According to r2SCAN+rVV10, Pt(MeCp)Me3 adsorbed on bare InP(110) (coverage 0.68 per nm², intact) (remark: partly dissociated, with a bond stretched by over 18%) has a shortest bond from adsorbate C to surface In of 2.57 Å, a shortest bond from adsorbate Pt to surface P of 2.42 Å, a largest-magnitude change in Pt-C bond length on adsorption (signed) of 1.558 Å and a largest change in C-C bond length on adsorption of -0.022 Å.